First-principles data

| Formula | Space group | System | Method | Remark | Result | observed |
|---|---|---|---|---|---|---|
| ordered Si$_{1.5}$Ge$_{0.5}$C (100) | #119 | 6.5 Å film | LDA | - | DOS within ~0.2 eV of E$_F$ 0.196 states/eV per atom | - |
| intermetallic TiAl$_3$ | #12 | - | PBE | - | lattice parameter a 5.510 Å; lattice parameter b 5.511 Å; cell parameter along the c axis 8.785 Å | - |
| ordered CdS$_{0.2}$Te$_{0.8}$ | #8 | - | Stillinger-Weber (force field) | - | volume per atom 32.0 Å³ per atom | - |
| Ge4SSeTe2 | P21/m | sheet, 1 layer | HSE06 | - | EA 3.49 eV | - |
| L12 Ni$_3$Pt (111) | - | 8.4 Å film | PBE | - | E$_{surf}$ 1.76 J m⁻² | - |
| ordered BiSbSe$_{1.5}$Te$_{1.5}$ | - | two-dimensional (2D) nanosheet | HSE06 | - | ionization energy 5.67 eV | - |
| TiWC | P3m1 | (11-20) surface, 6.0 Å film | LDA | - | DOS within ~0.2 eV of E$_F$ 0.889 states/eV per atom | - |
| IrPtSi$_2$ (iridium platinum silicide) | #26 | (010) surface plane, 6.0 Å film | PBEsol | - | work function φ 3.85 eV | - |
| GaAl2PAs2 | Imm2 | (010) surface, 18.0 Å film | PBE+SOC | - | ionization energy 5.23 eV | - |
| CoAuSe$_4$ (cobalt gold selenide) | #14 | - | PBE | - | volume per atom 19.6 Å³ per atom | - |
| CuAu-ordered In$_{0.5}$Ga$_{0.5}$Sb | - | - | PBE0 | - | calculated band gap E$_g$ 0.00 eV | In0.5Ga0.5Sb (alloy, F-43m): band gap 0.43 eV |
| 2H-MoS$_2$ | #194 | neutral vacancy on the S sublattice, 24-atom cell | GFN1-xTB (tight binding) | doubtful: it relaxed to a cell whose proportions differ from the given one's by over 8% | calculated width of the largest electronic gap close to E$_F$ 0.521 eV; calculated gap between the highest occupied and lowest unoccupied levels 0.521 eV | - |
| LiGeTaO$_5$ | #15 | - | rSCAN | - | calculated width of the largest electronic gap close to E$_F$ 4.328 eV; calculated gap between the highest occupied and lowest unoccupied levels 4.328 eV | - |
| CsBSe3 | P21/c | (001) surface, 6.1 Å film | HSE06@PBE | - | calculated band gap E$_g$ 2.53 eV | - |
| TlGeF3 | P21/m | sheet, 2 layers | rev-vdW-DF2 | - | EA 2.61 eV | - |
| C14 Mg$_2$Sr | #194 | substitutional Zr impurity at the Sr site, 25% Zr | PBE | - | DOS within ~0.4 eV of E$_F$ 0.939 states/eV per atom | - |
| ordered W$_{0.5}$Mo$_{0.5}$Ge$_{0.5}$Si$_{1.5}$ | #99 | substitutional Nb impurity at the Mo site, 1 in 4 | r2SCAN | - | lattice parameter a 3.245 Å; cell parameter along the c axis 7.955 Å; average of the 10 shortest interatomic distances from the doping site 2.645 Å; lattice volume change on a per-atom basis 1.019 % | - |
| ZrPtSi$_2$ (zirconium platinum silicide) | #31 | (100) surface plane, 8.1 Å film | MACE-MPA-0 (machine-learned potential) | - | E$_{surf}$ 1.21 J m⁻² | - |
| Na2Re2AsP | P4mm | under +3% of biaxial strain in the (001) plane | PBE | - | DOS within ~0.4 eV of E$_F$ 0.577 states/eV per atom | - |
| Nb6AsP5 | Imm2 | (010) surface, 5.0 Å film | r2SCAN | - | DOS within ~0.2 eV of E$_F$ 0.791 states/eV per atom | - |
| ZnSiN2 | P3m1 | - | PBEsol+D3(BJ) | - | calculated band gap E$_g$ 0.73 eV | - |
| TiNbC2 | R-3m | (10-10) surface, 5.4 Å film | PBEsol | - | E$_{surf}$ 4.01 J m⁻² | - |
| rhombohedral Al$_4$C$_3$ | - | neutral vacancy on the C sublattice (5-fold site), under +1.5% of biaxial strain in the (0001) plane, 49-atom cell, Al-rich | LDA | doubtful: it includes the strain energy of another functional's geometry | formation energy E$_f$ 2.93 eV | - |
| WSiC2 | P3m1 | - | PBE | - | DOS within ~0.4 eV of E$_F$ 0.391 states/eV per atom | - |
| intermetallic PtCu$_2$ | #139 | - | PBEsol | - | formation energy per atom -0.11 eV per atom | - |
| intermetallic TiW$_3$Cu$_4$ | #107 | - | PET-MAD-S 1.6 (machine-learned potential) | - | incompressibility 178 GPa | - |
| CrNbC$_2$ (chromium niobium carbide) | #187 | (11$\bar{2}$0) surface plane, 5.8 Å film | MACE-MPA-0 (machine-learned potential) | - | E$_{surf}$ 2.14 J m⁻² | - |
| HfZr2CN2 | P3m1 | O substituting for N (next to 3 Hf and 3 Zr), 1 in 8 | SCAN | doubtful: it includes the strain energy of another functional's geometry | ΔE$_{sub}$ -1.54 eV | - |
| intermetallic AgCuSn | #139 | - | PET-MAD-S 1.6 (machine-learned potential) | - | frequency of the lowest Γ-point optical mode (negative values denote imaginary frequencies) 62.19 cm⁻¹ | - |
| cubic CeO$_2$ | - | substitutional N impurity at the O site, 25% N | PBE | - | total magnetic moment per cell 1 μ_B | - |
| ordered CdS$_{0.4}$Se$_{0.2}$Te$_{0.4}$ | #8 | neutral vacancy on the Te sublattice (site 1 of 2), 30-atom cell | r2SCAN | - | mean radial displacement of the defect's first coordination shell (positive outward) -0.409 Å; max. displacement of host atoms 0.688 Å | - |
| BaSrTa2O6 | P4/mmm | Cl substituting for O (site 1 of 3), 1 in 24 | r2SCAN | - | DOS within ~0.4 eV of E$_F$ 0.254 states/eV per atom | - |